Computed values

Compound & System & Method & Remark & Difference in vacuum energy level, positively poled face minus negatively poled face [eV] \\
\hline
Pca2_1 ZrO2 (101) slab in vacuum (12 cation layers) & polar axis c, bare, faces named by its polarization as cut & r2SCAN on r2SCAN+rVV10 geometries & not checked against measurements; the film left that phase as it relaxed, and what it became depends on the search & -0.01 \\
Pca2_1 Hf0.5Zr0.5O2 (101) slab in vacuum (8 cation layers) & polar axis c, Hf and Zr in alternate planes, at -3% biaxial strain, bare & HSE06 on r2SCAN+rVV10 geometries & not checked against measurements; it may have no barrier to the lower form; only metastable & -2.67 \\